Simulation summary

BaCo4O8 [R-3, rhombohedral] was studied in r²SCAN+U, where its largest atomic moment equals 2.84 μB, its magnetisation equals 0.00 T and its lead of parallel spins over the best other order equals -170 meV per magnetic atom.